Crystal  Space group  System  Method  Remark  Result  experiment
1T-VSe2  -  shear strain of +4.5% between the [1-100] and [11-20] directions  BEEF-vdW  -  magnetic moment 0.28 μB/atom  -
ZnSbAs  P3m1  -  rev-vdW-DF2  -  calculated E_gap 0.00 eV  -
ordered Mg0.5Zn0.5Se  R-3m, rhombohedral  +1% biaxial strain parallel to (0001)  GGA-PBEsol  -  energy relative to the unstrained structure 1.626 meV atom⁻¹; average in-plane stress (tensile positive) 1.428 GPa  -
Ca2MnO3  Immm, orthorhombic  -  r²SCAN  -  E_form -2.76 eV/atom  -
Na2TeCl2Br4  I4/m, tetragonal  -  GGA-PBEsol  -  calculated E_gap 2.20 eV  -
LiCdN  R3m  -  PET-OMat-S (machine-learned potential)  -  volume 15.2 Å³/atom  -
Sc2O2S  P-3m1, trigonal  -3% [0001] uniaxial strain  DSH  -  calculated E_gap 4.12 eV  -
Ba2PbSnSe3S  Pm  -  optB86b-vdW  -  CBM effective mass 0.25 m0  -
Sb3AlNAs3  Cm, monoclinic  (001) biaxial strain, ε∥ = +3%, ε⊥ = 0  GGA-PBEsol  -  energy relative to the unstrained structure 11.54 meV atom⁻¹; average in-plane stress (tensile positive) 2.401 GPa  -
MgAg2SiS4  P-42m, tetragonal  -  GGA-PBEsol  -  E_form -0.64 eV/atom  -
c-Zr3N4  I-43d, cubic  (001) biaxial strain, ε∥ = +2%, ε⊥ = 0  PET-OMat-S (machine-learned potential)  without LO-TO splitting  maximum zone-center phonon frequency (no LO-TO splitting) 626 cm⁻¹  -
RbGaH4  F-43m  +0.5% biaxial strain in the (111) plane  GGA-PBEsol  -  calculated Eg (direct) 4.763 eV  -
InAl4N2As3  I-4m2, tetragonal  lattice parameters set to GaAl4N2As3 values  GGA-PBEsol  without LO-TO splitting  maximum zone-center phonon frequency (no LO-TO splitting) 533 cm⁻¹  -
Ni4Au  R-3m, rhombohedral  4 GPa  HSEsol  doubtful: the cell isn't fully relaxed  magnetic moment 0.70 μB/atom  -
ZnGeO3  R-3c  -  GGA-PBEsol  without LO-TO splitting  maximum zone-center phonon frequency (no LO-TO splitting) 754 cm⁻¹  -
GaAlAs2  P21/m  -  GGA-PBEsol  -  min. optical phonon freq. at Γ (imag. as negative) 46.42 cm⁻¹; average κL at room temperature 24.50 W/(m K); κl,avg (300 K, no isotope scattering) 24.79 W/(m K)  Al0.5Ga0.5As (alloy, F-43m): thermal conductivity = 11 W/(m K) (alloy)